Computed values

compound & case & theory & remark & Mg 2p3/2 BE (vs. E$_{vac}$ of the adsorbate-free surface, one-point calibration to experiment) [eV] \\
\hline
clean MgO(100) surface & surface Mg atom (bonded to 5 O, and to O of the adsorbate; 0.1 Å above the adsorbate-free surface's top heavy atom; one of 2 alike) beside reacted acetylacetone (enol) (split into C5H7O2 (on Mg) and H (on O)), surface coverage 0.71 nm⁻² & HSE06 ΔSCF on r²SCAN+rVV10 geometries & its calibration, in a metal, may not carry over; other products may be lower & 53.72 \\